Simulation summary

crystal  symmetry  system  functional  remark  result
VNbO4  Pmma  neutral native vanadium interstitial, 24-atom supercell  LDA+U  -  mean density of states in a window of roughly ±0.4 eV centred on EF 0.221 states/eV per atom; spin polarisation near the Fermi level 9.29 %; net spin magnetic moment per cell 11.03 Bohr magnetons; largest atomic spin magnetic moment 2.684 Bohr magnetons
LaRuIrAs2  I-4m2  -  PBEsol  -  mean density of states in a window of roughly ±0.4 eV centred on EF 0.564 states/eV per atom
Sc2PdCuAl4  Amm2  Zr at the Sc position (next to 10 Al and 3 Cu), substituted fraction x = 1/8  r²SCAN  -  mean density of states in a window of roughly ±0.4 eV centred on EF 0.339 states/eV per atom
La6CN2O3  C2/m  -  HISS  -  mean density of states in a window of roughly ±0.4 eV centred on EF 0.192 states/eV per atom
Sc4Au2AgGa  R-3m  -  r2SCAN+D3(BJ)-ATM+SOC  -  mean density of states in a window of roughly ±0.4 eV centred on EF 0.718 states/eV per atom
BaSiGe  Amm2  -  r²SCAN  -  mean density of states in a window of roughly ±0.4 eV centred on EF 0.464 states/eV per atom; enthalpy of mixing ΔH_mix from the P6/mmm end members BaSi2 and BaGe2 24.13 meV/atom
HfTiSi  Pnma  neutral native Ti interstitial, 24-atom supercell  HSE06  -  mean density of states in a window of roughly ±0.4 eV centred on EF 0.573 states/eV per atom
Y3Sc2  R-3m  neutral Y-on-Sc antisite, 35-atom cell  r2SCAN+SOC  -  mean density of states in a window of roughly ±0.4 eV centred on EF 1.612 states/eV per atom
Li6Ce2BiAs3  Cm  -  r²SCAN  -  mean density of states in a window of roughly ±0.4 eV centred on EF 1.193 states/eV per atom; spin polarisation near the Fermi level 89.77 %; largest atomic spin magnetic moment 0.845 Bohr magnetons
U2RuGa8  P4/mmm  In at the Ga position (site 2 of 3), x_In = 6.25%  r²SCAN  not the ground state  mean density of states in a window of roughly ±0.4 eV centred on EF 0.540 states/eV per atom; spin polarisation near the Fermi level 20.36 %; largest atomic spin magnetic moment 2.223 Bohr magnetons
CrPt6Cu  Fm-3m  -  PBEsol+SOC  -  mean density of states in a window of roughly ±0.4 eV centred on EF 1.108 states/eV per atom; largest atomic spin magnetic moment 2.480 Bohr magnetons; maximum on-site orbital magnetic moment (absolute value) 0.092 Bohr magnetons
Zr3Ta4C7  P1  -  HSE06  -  mean density of states in a window of roughly ±0.4 eV centred on EF 0.221 states/eV per atom
LiZrMn2Se6  P-3m1  neutral Se-on-Mn antisite defect, 30-atom supercell  r2SCAN+rVV10  -  mean density of states in a window of roughly ±0.4 eV centred on EF 0.309 states/eV per atom; spin polarisation near the Fermi level 90.53 %; net spin magnetic moment per cell 18 Bohr magnetons; largest atomic spin magnetic moment 3.899 Bohr magnetons
HfCoGe  P4/nmm  neutral Co vacancy, 24-atom supercell  r2SCAN-L  -  mean density of states in a window of roughly ±0.4 eV centred on EF 0.655 states/eV per atom
Ti5Ru8Al3  P2/m  Cd at the Al position (site 2 of 2), substituted fraction x = 1/6  r²SCAN  -  mean density of states in a window of roughly ±0.4 eV centred on EF 0.446 states/eV per atom
La3Pt4Ge4  Immm  neutral La vacancy (12-fold site), 33-atom supercell  HSE06  -  mean density of states in a window of roughly ±0.4 eV centred on EF 0.513 states/eV per atom
CaNiGa4  Pmma  neutral Ga vacancy (next to 2 Ni), 24-atom supercell  r²SCAN  -  mean density of states in a window of roughly ±0.4 eV centred on EF 0.263 states/eV per atom
CaRu6P4  P-6m2  neutral Ru vacancy (11-fold site), 33-atom supercell  PBEsol  -  mean density of states in a window of roughly ±0.4 eV centred on EF 0.600 states/eV per atom
Mg14NbGa  P-6m2  neutral interstitial O atom, 32-atom supercell  HSE06  -  mean density of states in a window of roughly ±0.4 eV centred on EF 0.321 states/eV per atom
LaPtInGa2  P4/nmm  -  HSEsol  -  mean density of states in a window of roughly ±0.4 eV centred on EF 0.359 states/eV per atom
TaNb2MoSe8  Pmm2  neutral Se vacancy (site 1 of 4), 24-atom supercell  r2SCAN+rVV10  -  mean density of states in a window of roughly ±0.4 eV centred on EF 0.415 states/eV per atom
MoVS2Se2  P-6m2  -  rVV10  -  mean density of states in a window of roughly ±0.4 eV centred on EF 0.402 states/eV per atom; spin polarisation near the Fermi level -27.95 %; largest atomic spin magnetic moment 0.750 Bohr magnetons
Zr3Au  P4/mmm  Ni at the Au position, substituted fraction x = 1/8  WC  -  mean density of states in a window of roughly ±0.4 eV centred on EF 0.870 states/eV per atom
Sc14HfTi  Amm2  -  WC  -  mean density of states in a window of roughly ±0.4 eV centred on EF 1.659 states/eV per atom